Computed values

Formula, Case, Theory, Remark, log10 of the reaction probability per surface collision at 250 °C
TiN(100) (clean surface), "reaction Ru(EtCp)2 → C14H17Ru* + H* (by C-H scission, on the surface's metal atoms; Ru(EtCp)2 = bis(ethylcyclopentadienyl)ruthenium) at a full inhibitor layer of benzaldehyde (bound by benzaldehyde → benzaldehyde*; 2.2 per nm²), less one molecule per cell,, 1.78 nm² cell, gas at 10 Pa", transition-state theory on rev-vdW-DF2//r2SCAN+rVV10, not checked against measurements; a higher saddle may lie on the way; no saddle was found; the products lie above the transition state; with estimated vibrations, -1.4